DFT results

Compound	Symmetry	Case	Theory	Result
Pb3CdSe4 (lead cadmium selenide)	P4/mmm	-4.5% [110] uniaxial strain	PET-MAD-S 1.6 (machine-learned potential)	V/N 27.2 Å³/atom
Ta2Ir5RuGe4 (tantalum iridium ruthenium germanide)	I4/mmm	-	LDA (VWN)	N(E) within ~0.4 eV of EF 0.449 states/eV per atom
Cu2AlInO4	R-3m	-	r2SCAN+D3(BJ)-ATM	me* 0.68 m₀
PdCrSe4	P2/m	spins alternating (001) planes	mBEEF	N(E) within ~0.4 eV of EF 0.388 states/eV per atom; max. atomic spin moment ms 3.015 μ_B